HSE gives Pd on the Sb site (Pd_Sb) (5-fold site) in stibnite (Sb₂S₃) (1 of 16 replaced) (remark: doubtful: it includes the strain energy of another functional's geometry) a substitution energy of 0.72 eV.